Simulation summary

formula; space group; functional; energy separation between the two highest valence bands [eV]
ZnSn2F6; No. 14; r²SCAN; 0.00
LiBH3; No. 12; r²SCAN; 0.85
C30H28F4N12O6; No. 2; r2SCAN+rVV10; 0.09
Cs4InSbCl12; P4/mmm; r2SCAN+rVV10; 0.10
Li2Cu4S3; No. 12; r²SCAN; 0.29
PrIn2Cl5; No. 62; r2SCAN+rVV10; 0.21
Rb2CuAuS2; C2/m; r2SCAN+rVV10; 0.33
C6H10N3O6PZn; No. 2; r2SCAN+rVV10; 0.03
Rb2Tl2PoO6; No. 12; r²SCAN; 0.84
AgBS2O8; No. 130; r²SCAN; 0.00
Tl2CdBr2F2; No. 139; r2SCAN+rVV10; 0.05
Cs2AgRhBr6; Fm-3m; r2SCAN+rVV10; 0.00
NbCl4F; No. 2; r2SCAN+rVV10; 0.00
LiTlZnSe2; No. 12; r²SCAN; 0.31
indium tellurate (In2TeO6); No. 58; r²SCAN; 0.00
Bi2Te7Cl8; No. 2; r2SCAN+rVV10; 0.14